{"compound": "In2SSe2", "space_group": "Imm2, #44", "method": "DFT-r2SCAN", "remark": "doubtful", "hole effective mass (harmonic mean over directions) [m_0]": 1.287}
{"compound": "MgAgAl", "space_group": "Cmcm", "method": "DFT-r2SCAN", "crystallographic density Dx [g/cm^3]": 4.763, "mean NN distance [Å]": 2.725, "unit cell dimension a [Å]": 4.343, "length of lattice vector b [Å]": 9.754, "lattice parameter c [Å]": 5.240, "mean bond length between the Ag site and its 11 nearest neighbours [Å]": 2.856}
{"compound": "La2O2Te", "space_group": "P-3m1, #164", "method": "MACE-MPA-0 (machine-learned potential)", "bulk elastic modulus [GPa]": 70}
{"compound": "In2Al4Se5S", "space_group": "Cm, #8", "method": "HSE06+D3(BJ)", "E_form [eV/atom]": -0.73}
{"compound": "Ca2NiN2", "space_group": "C2/m, #12", "method": "DFT-PBEsol", "near-Fermi-level density of states (DOS, window half-width ≈ 0.2 eV) [states/eV per atom]": 0.403}
{"compound": "AlB2", "space_group": "P6/mmm, #191", "system": "+0.5% uniaxial strain parallel to [0001]", "method": "HISS", "lowest optical-branch frequency at the BZ center (negative for an imaginary mode) [1/cm]": 309.2}
{"compound": "Mg3Y6Cu2Ni", "space_group": "Cmmm, #65", "system": "(010)-plane biaxial strain: +0.5%", "method": "PET-OMat-S (machine-learned potential)", "lowest optical-branch frequency at the BZ center (negative for an imaginary mode) [1/cm]": 64.78}
{"compound": "GaAl2As2Sb", "space_group": "Imm2, #44", "system": "(010)-plane biaxial strain: +3.6%", "method": "DFT-HSE06", "calculated VBM–CBM gap [eV]": 1.34}
{"compound": "ordered Ba0.5Sr0.5SnN2", "space_group": "I-4, #82", "method": "DFT-r2SCAN", "remark": "doubtful: the cell and its end members may not have kept one structure", "energy relative to the composition-weighted average of BaSnN2 and SrSnN2 in their I-42d forms [meV atom⁻¹]": 11.81}
{"compound": "TaPtCoAl", "space_group": "P4mm", "method": "DFT-PBEsol", "lowest optical-branch frequency at the BZ center (negative for an imaginary mode) [1/cm]": 100.3, "phonon-limited basal-plane resistivity at room temperature [micro-ohm cm]": 16.51, "ρc (phonon-limited, 300 K) [micro-ohm cm]": 14.07, "λep": 0.222, "electron MFP at room temperature [nm]": 10.32}
{"compound": "Nb2Tl", "space_group": "I4/mmm, #139", "method": "DFT-r2SCAN", "crystallographic density Dx [g/cm^3]": 10.97, "mean NN distance [Å]": 2.883, "unit cell dimension a [Å]": 3.519, "lattice parameter c [Å]": 9.536, "mean bond length between the Tl site and its 10 nearest neighbours [Å]": 3.033}
{"compound": "ErFe2Si2", "space_group": "I4/mmm, #139", "system": "(001)-plane biaxial strain: -2%", "method": "DFT-HSE06", "calculated VBM–CBM gap [eV]": 0.00}
{"compound": "ZrSn2S3Se3", "space_group": "P3m1", "method": "HSE06+D3(BJ)", "calculated minimum direct band gap [eV]": 1.883, "hole effective mass (harmonic mean over directions) [m_0]": 0.351}
{"compound": "WSTe", "space_group": "R3m, #160", "method": "DD-RSH-CAM", "calculated minimum direct band gap [eV]": 1.941}
{"compound": "RhSn2", "space_group": "I4/mcm", "system": "+1% biaxial strain in the (110) plane", "method": "PBEsol+DMFT", "largest paramagnetic-state d-shell local moment at long times [μB]": 0.040, "maximum equal-time d-shell moment [μB]": 1.154, "quasiparticle mass renormalisation": 1.061}
{"compound": "CeCoIrGe2", "space_group": "I-4m2, #119", "method": "DFT (LDA)", "calculated VBM–CBM gap [eV]": 0.00}
{"compound": "Al2Ga2N3P", "space_group": "Cm, #8", "method": "DFT-PBEsol", "E_form [eV/atom]": -0.68}
{"compound": "ordered Sr0.5Ca0.5Zn2Bi2", "space_group": "C2/m, #12", "method": "DFT-HSE06", "average volume per atom [Å³ per atom]": 28.6}
{"compound": "AgPN2", "space_group": "I-42d", "system": "at 16 GPa", "method": "DFT-r2SCAN", "remark": "without LO-TO splitting", "ω_max(Γ) [1/cm]": 1172}
{"compound": "Sr2AuAg", "space_group": "P4/mmm, #123", "method": "HISS", "calculated VBM–CBM gap [eV]": 0.00}
{"compound": "K2PdPt2Te4", "space_group": "Fmmm, #69", "method": "DFT (LDA)", "remark": "doubtful: it relaxed to a cell whose proportions differ from the given one's by over 8%", "energy relative to the composition-weighted average of K2Pt3Te4 and K2Pd3Te4 in their Fmmm forms [meV atom⁻¹]": 7.694}
{"compound": "RbCdSbCl6", "space_group": "P312, #149", "method": "DFT-r2SCAN", "average volume per atom [Å³ per atom]": 33.1}
{"compound": "Mg2CdHg4S7", "space_group": "R3m, #160", "system": "(0001)-plane biaxial strain: +1.5%", "method": "PET-MAD-S 1.6+D3(BJ) (machine-learned potential)", "remark": "without LO-TO splitting", "ω_max(Γ) [1/cm]": 370}
{"compound": "CaGeIn4O8", "space_group": "R3m, #160", "method": "HISS", "calculated minimum direct band gap [eV]": 3.209}